First-principles data

| Crystal | Functional | Remark | Result |
|---|---|---|---|
| P63/m Nb3Te4(10-10) deposited on Pca21 ZrO2(100) | r²SCAN+rVV10 with HSE06 band edges | this method failed a lab check: a barrier's change between two metals on one substrate | Schottky barrier to the conduction band 1.61 eV; Schottky barrier to the valence band 3.89 eV |
| Fm-3m Co2MnGe(110)/P-4m2 InGaAs2(100) [zincblende (110)] stack | r²SCAN+rVV10 | - | shortest nearest-neighbor distance across the interface 2.30 Å; potential step due to the interface dipole 0.41 eV |